compound, space group, theory, enthalpy of formation [eV atom⁻¹]
CdZn4SeS3Te, "C2, monoclinic", DFT-PBEsol, -0.6
Mg4SnGeO8, "Cm, monoclinic", MACE-MPA-0 (machine-learned potential), -2.3